LAK on r2SCAN geometries predicts that an O atom (bonded to 1 In, 1 Ga and 2 Zn; 3.36 Å from the defect) at an O vacancy (charge +2; the missing O was bonded to 1 In, 2 Ga and 1 Zn; nearest metals In at 2.3 Å, Zn at 2.4 Å, Ga at 2.6 Å, Ga at 2.7 Å and Ga at 3.1 Å) in a-InGaZnO (In:Ga:Zn = 3:2:1) (remark: such values missed their lab check; a learned potential made the glass) has a quadrupole coupling C_Q of ¹⁷O of -2.49 MHz. r2SCAN gives an O atom (bonded to 2 In and 1 Ga; 3.23 Å from the defect) at an O vacancy with one H 3.6 Å away (charge -1; as H on metal; the missing O was bonded to 3 In; the metals nearest to the vacant site are Ga at 1.7 Å, In at 1.7 Å, In at 2.3 Å, In at 3.1 Å and In at 3.1 Å) in a-InGaZnO (In:Ga:Zn = 3:1:1) (remark: such values missed their lab check; a learned potential made the glass; it may ionize in a larger cell; metals trap two of the electrons, and in HSE06 such forms are almost never as stable as charge +1) a quadrupole coupling C_Q of ¹⁷O of 5.96 MHz and a field-gradient asymmetry η of 0.21. LAK on r2SCAN geometries predicts that an O atom (bonded to 4 Zn at 1.94 to 2.09 Å) in amorphous Ga-Zn oxide (Ga:Zn = 1:5) (defect-free, quenched sample 3) (remark: such values missed their lab check; a learned potential made the glass) has a quadrupole coupling C_Q of ¹⁷O of -2.47 MHz. HSE06 on r2SCAN geometries gives an O atom (bonded to 1 In and 2 Ga; 3.36 Å from the defect) at interstitial H (charge -1; as a hydroxyl; nearest metals Ga at 2.4 Å, Ga at 2.5 Å, Ga at 2.8 Å, In at 2.9 Å and In at 3.2 Å) in amorphous In-Ga oxide (In:Ga = 1:2) (remark: such values missed their lab check; a learned potential made the glass; metals trap two of the electrons, and in HSE06 such forms are almost never as stable as charge +1; includes a lasting rearrangement of the glass) a quadrupole coupling C_Q of ¹⁷O of 5.02 MHz.